Calculations on NaLiAl2O4 (C2/m, no. 12) with SevenNet-l3i5 (machine-learned potential) yield a lowest ω_opt(Γ) (< 0 if imaginary) of 184.3 cm⁻¹.
With SevenNet-l3i5 (machine-learned potential), we obtain for TaVN2 (Imm2) a lowest ω_opt(Γ) (< 0 if imaginary) of 109.1 cm⁻¹.
Calculations on Cu2WS2Se2 (Fmm2, no. 42) with MACE-MPA-0+D3(BJ) (machine-learned potential) yield a lowest ω_opt(Γ) (< 0 if imaginary) of 74.38 cm⁻¹.
With GGA-PBE, we obtain for Co2CdSi (P4/mmm, no. 123) a lowest ω_opt(Γ) (< 0 if imaginary) of 105.1 cm⁻¹.
With EAM (force field), we obtain for FeCo2Pt (Pmmm, no. 47) a lowest ω_opt(Γ) (< 0 if imaginary) of 75.05 cm⁻¹.
With MACE-MPA-0 (machine-learned potential), we obtain for MgSiO3 (C2/m, no. 12) a lowest ω_opt(Γ) (< 0 if imaginary) of 142.7 cm⁻¹.
With PET-OMat-S (machine-learned potential), we obtain for Ga3Al2NP4 (R3m) a lowest ω_opt(Γ) (< 0 if imaginary) of 57.80 cm⁻¹.
With PET-MAD-S 1.6 (machine-learned potential), we obtain for MgPbSeTe (R3m, no. 160) a lowest ω_opt(Γ) (< 0 if imaginary) of 58.42 cm⁻¹.